DFT results

Formula; Theory; Result
Σ3(112) GB of W with H_i at site 1 and Si_W at the loose site (3× cell); r²SCAN (VASP, on a learned potential's structure, cutoff ev: 450, mesh ang: 32, semicore: True); "segregation energy per defect -0.25 eV; boundary energy 0.64 J/m²"
atom of carbon neighbouring 1 Ti in a cavity of the amorphous Ti0.50Si0.50 overlayer contacting the Si substrate (site 2 of sample 4); r²SCAN (VASP, relaxed, k points: 4); "segregation energy from the bulk -1.12 eV; shift of the electron barrier 0.194 eV; volume added by the dopant 12.4 Å³"
CF2 insertion into H3Si-OCH3; CCSD(T) (Psi4, jul-cc-pV(D+d)Z); insertion barrier 27.11 kJ/mol
Si diffusion step via Si(0)–Si(2+)–O at the Si(001)–SiO2 interface with roughness (entry 30, with Si–Si distance 2.35 Å and Si–O–Si angle 144°); r²SCAN (VASP, relaxed, arrangements: 3, force limit: 0.04); formation energy relative to the atom in crystalline Si 4.22 eV
Cu Σ11(113) GB + O (interstitial, site 1); r²SCAN (our DFT code, on a learned potential's structure, mesh ang: 28, transmission mesh ang: 130); specific resistance 1.706 fΩ m²
O migration along the Si⁰-Si¹⁺-O path at the Si(111)/SiO2 interface (model E, entry 21: Si-Si bond length 2.38 Å, Si-O-Si bond angle 127°) under -1.5% strain in the +1 charge state; r²SCAN (VASP, relaxed, force limit: 0.015); energy change in the hop 5.32 eV
oxygen adsorbed on V(110) strained by -3%; BEEF-vdW (VASP); "O adsorption energy at 1/4 ML -4.87 eV; O adsorption energy from 1/4 to 1/2 ML -4.02 eV"
a-Ti0.50(Si,Ge)0.50/Si0.5Ge0.5 contact sample 9 with Ga incorporated on Ge site 4 (layer 1, neighbouring atoms: 3 Ti, 2 Ge, 1 Si); DFT-r2SCAN; "volume added by the dopant -2.62 Å³; energy left once the dopant is taken out 0.0014 eV; volume change left once the dopant is taken out, in size 0.10 Å³"
Sn for Si in plane 1 (site 1, with 3 Ti and 3 Si as neighbours) at a contact of amorphous Ti0.50Si0.50 on Si, sample 7; DFT-r2SCAN; "volume added by the dopant 8.13 Å³; energy left once the dopant is taken out 0.025 eV; volume change left once the dopant is taken out, in size 3.1 Å³"
B-on-Si defect in atomic layer 3 (site 2, next to 4 Si atoms) of the Si/amorphous Ti0.50Si0.50 junction, sample 22; HSE06 (VASP, unrelaxed); "segregation energy from the bulk -0.6 eV; shift of the electron barrier 0.792 eV"
SiCl(SiH3) insertion into H3Si-NH2; CCSD(T) (PySCF, jul-cc-pV(D+d)Z); binding energy of the complex 90.07 kJ/mol
the insertion of AlH into H3C-SiH3; CCSD(T) at the basis limit; "insertion barrier 127.79 kJ/mol; reaction energy -114.70 kJ/mol; singlet-triplet gap of the attacker 186.93 kJ/mol"
oxygen adsorbed on Ir(111) strained by +3%; the mean of r²SCAN and BEEF-vdW; "O adsorption energy at 1/4 ML -1.86 eV; O adsorption energy from 1/4 to 1/2 ML -1.42 eV; O adsorption energy from 1/2 to 1 ML -0.79 eV; change in work function at 1/4 ML 0.06 eV; upright O vibration at 1/4 ML 428 cm⁻¹; energy of swapping the top two layers under oxygen 0.00 eV/atom"
F jump along Ge-O-Si(III), with Ge replacing another Si(III), across the 137° Si-O-Si linkage no. 13 in the -1 charge state of Si(110)–SiO2 interface model D; HSE06 (VASP, on relaxed structures, arrangements: 3, test path: True); migration barrier 1.80 eV
As for Ge in the film (site 8, with 6 Ti and 1 Ge as neighbours) at a contact of amorphous Ti0.50(Si,Ge)0.50 on Si0.5Ge0.5, sample 9; a tunnelling model on HSE06 + spin-orbit coupling; log10 of the contact resistivity in Ω cm² -8.90
P dopant occupying Si site 1 in the amorphous Ti0.50Si0.50 contact film on Si (wide sample 9, neighboring atoms: 2 Ti and 2 Si); DFT-r2SCAN; "volume added by the dopant -2.25 Å³; energy left once the dopant is taken out 0.0030 eV; volume change left once the dopant is taken out, in size 1.2 Å³"